monoclinic Hg2ZnTe3 (C2) ((100) in-plane biaxial strain of +2%) was studied in PET-OMat-S (machine-learned potential) (remark: without LO-TO splitting), where its highest zone-center phonon equals 180 cm⁻¹.